Computed values

compound  space group  method  result
C2H8ClN5O  P-1, No. 2  r²SCAN+rVV10  effective mass of electrons at an angle of 6° to the crystallographic b axis 4.7 m0; effective mass of electrons at an angle of 22° to [101] 12 m0; effective mass of electrons at an angle of 4° to [10−1] 36 m0
SrTe3  P-421m, No. 113  r²SCAN+rVV10  m_e* in the ab plane 0.39 m0; c-axis electron effective mass 0.64 m0
C14H24Cu2O18  P-1, No. 2  r²SCAN+rVV10  effective electron mass at 2° to the a direction 6.6 m0
FrMnSe2O8  C2/m, No. 12  r²SCAN+U  electron effective mass along b 0.91 m0
Sr3IO6  R-3  r2SCAN meta-GGA  m_e* in the ab plane 1.4 m0; c-axis electron effective mass 1.2 m0
SmCaKBr6  P-31c, No. 163  r²SCAN+rVV10  m_e* in the ab plane 3.5 m0; c-axis electron effective mass 11 m0
TmNd2K3Se6  C2/m, No. 12  r²SCAN+rVV10  electron effective mass along b 0.48 m0; electron effective mass along a 0.48 m0; electron effective mass perpendicular to the ab plane 0.73 m0
Cs2MgPo2  Ibam  r²SCAN+rVV10  c-axis electron effective mass 0.20 m0; electron effective mass along a 0.22 m0; electron effective mass along b 0.23 m0
ZnHfCl6  P-31c  r²SCAN+rVV10  m_e* in the ab plane 1.9 m0; c-axis electron effective mass 9.6 m0
C10H10Cl5FeN2  Ama2  r²SCAN+rVV10  electron effective mass along b 44 m0
Ni7Sr9O21  R-3c, No. 167  r²SCAN+U  m_e* in the ab plane 18 m0; c-axis electron effective mass 9.3 m0
Sr2CoGe2O7  P-421m  r²SCAN+U  m_e* in the ab plane 0.44 m0; c-axis electron effective mass 0.44 m0
BaFe(AsO4)2  C2/m  r²SCAN+U  electron effective mass along b 11 m0; effective electron mass at 16° to the a direction 12 m0; effective electron mass at 16° to the ab-plane normal 40 m0
C5H4O3N2  Cmc21, No. 36  r²SCAN+rVV10  electron effective mass along b 2.4 m0; electron effective mass along a 5.0 m0; c-axis electron effective mass 5.1 m0
InNbO4  Pnc2  r2SCAN meta-GGA  electron effective mass along b 2.1 m0; c-axis electron effective mass 3.6 m0; electron effective mass along a 4.9 m0
Fe4YBaO7  P21, No. 4  r²SCAN+U  electron effective mass along b 9.8 m0; effective mass of electrons at an angle of 29° to the crystallographic c axis 39 m0
C10H5Cl2NO2  P-1, No. 2  r²SCAN+rVV10  effective electron mass at 4° to the a direction 5.3 m0; effective mass of electrons at an angle of 9° to the crystallographic c axis 16 m0; effective mass of electrons (5° from the normal to the a–c plane) 46 m0
PbRbI3  Pnma, No. 62  r²SCAN+rVV10  electron effective mass along b 0.23 m0; electron effective mass along a 0.87 m0; c-axis electron effective mass 32 m0
Cu2Ca3O4Br2  I4/mmm, No. 139  r²SCAN+rVV10  m_e* in the ab plane 0.73 m0
Sn2PaLi3Te6  C2/m, No. 12  r²SCAN+rVV10  effective electron mass at 5° to the a direction 28 m0; electron effective mass along b 29 m0
Rh2Ba6PBr3  C2/m, No. 12  r²SCAN+rVV10  effective mass of electrons at an angle of 10° to [101] 0.76 m0; electron effective mass along b 2.2 m0; effective mass of electrons at an angle of 13° to [10−1] 2.5 m0
HoCsS2  R-3m, No. 166  r²SCAN+rVV10  m_e* in the ab plane 0.43 m0; c-axis electron effective mass 0.55 m0
Cs4P3  Cmcm, No. 63  r²SCAN+rVV10  c-axis electron effective mass 3.7 m0; electron effective mass along a 4.4 m0
MgMnVP2O8F2  P-1, No. 2  r²SCAN+U  conduction-band effective mass along the [1−1−1] axis 5.0 m0